First-principles data

Q: What does LAK on r2SCAN geometries give for an In atom (bonded to 6 O; 3.94 Å from the defect) at an O vacancy holding one H (charge +1; as H on metal; the missing O was bonded to 1 In, 1 Ga and 1 Zn; nearest metals Zn at 1.8 Å, Ga at 2.0 Å, In at 2.7 Å, Zn at 3.3 Å and Zn at 3.4 Å) in amorphous indium gallium zinc oxide with an atomic ratio of In:Ga:Zn = 5:1:6 (remark: such values missed their lab check, which had only other elements; a learned potential made the glass)?
A: The indium-115 quadrupolar coupling C_Q is -121 MHz.

Q: What does RPBE//r2SCAN+rVV10 give for the reaction Al(NMe2)2* + F* → Al vacancy + AlF(NMe2)2(g) at a top Al atom (originally bonded to 4 F and 2 O) on amorphous-phase AlOF (in a rebuilt form of the surface, 1.39 nm² cell) (remark: not checked against measurements; one site of one small amorphous model)?
A: The energy cost of releasing the etch product from the surface into the gas phase is 2.46 eV.